## gas-phase dissociative ionization e⁻ + GeMe2Cl → GeMeCl⁺ + CH3 + 2 e⁻
r²SCAN-D4//ωB97X-D3(BJ) results
remark: not checked against measurements
thermochemical threshold Eth(0 K): 10.33 eV

## OsF(g) + e⁻ → Os(g) + F⁻(g)
CCSD(T)//ωB97X-D3(BJ) results
remark: not checked against measurements; includes a large, rough spin-orbit shift
thermochemical threshold Eth(0 K): 0.90 eV

## Cl⁻ + TiH2⁺ (rearranged) ion-pair channel of gas-phase TiH2Cl under electron impact
B2GP-PLYP-D3(BJ)//ωB97X-D3(BJ) results
remark: not checked against measurements
thermochemical threshold Eth(0 K): 8.02 eV

## gas-phase ion-pair formation e⁻ + NiCl2(NMe3) → NiCl2⁻ + NMe3⁺ + e⁻
PBE0-D3(BJ)//ωB97X-D3(BJ) results
remark: not checked against measurements
thermochemical threshold Eth(0 K): 6.09 eV

## electron-impact ion-pair formation from gas-phase TiCl3(O2CH) yielding TiCl3⁻ and rearranged O2CH⁺
PBE0-D3(BJ)//ωB97X-D3(BJ) results
remark: not checked against measurements
thermochemical threshold Eth(0 K): 9.42 eV

## the gas-phase dissociative electron attachment e⁻ + guan → (CH3)2NCNCH(CH3)2 + NiPr⁻, parent molecule: the neutral radical of the N,N'-diisopropyl-2-dimethylamidoguanidinato ligand
ωB97M-V//ωB97X-D3(BJ) results
remark: not checked against measurements
thermochemical threshold Eth(0 K): 3.06 eV

## the gas-phase dissociative ionization e⁻ + SiMe3(NHMe) → SiMe3 + NHMe⁺ (rearranged) + 2 e⁻
CCSD(T)//ωB97X-D3(BJ) results
remark: not checked against measurements
thermochemical threshold Eth(0 K): 10.33 eV

## gas-phase dissociative electron attachment e⁻ + GeH3(iPr) → GeH3 + iPr⁻
PBE0-D3(BJ)//ωB97X-D3(BJ) results
remark: not checked against measurements
thermochemical threshold Eth(0 K): 3.30 eV

## gas-phase DEA reaction O2CH + e⁻ → HCO⁻ + O, parent molecule: the neutral radical of the formato ligand
CCSD(T)//ωB97X-D3(BJ) results
remark: not checked against measurements
thermochemical threshold Eth(0 K): 3.81 eV

## gas-phase dissociative electron attachment e⁻ + AlH2(iBu) → AlH(iBu)⁻ + H
PBE0-D3(BJ)//ωB97X-D3(BJ) results
remark: not checked against measurements
thermochemical threshold Eth(0 K): 2.43 eV

## gas-phase dissociative electron attachment e⁻ + MeC≡CMe → CH3CC + CH3⁻, parent molecule: 2-butyne
B2GP-PLYP-D3(BJ)//ωB97X-D3(BJ) results
remark: not checked against measurements
thermochemical threshold Eth(0 K): 5.48 eV

## gas-phase dissociative electron attachment e⁻ + WOF4(NHMe2) → WOF4⁻ + HNMe2
r²SCAN-D4//ωB97X-D3(BJ) results
remark: not checked against measurements
thermochemical threshold Eth(0 K): -0.85 eV